We ran DFT-PBEsol on Mo2TaW (space group P2/m, monoclinic) and found that its lattice parameter a is 2.758 Å, its b is 4.458 Å, its c-axis length is 5.261 Å and its lattice angle β of the conventional cell is 99.94 °.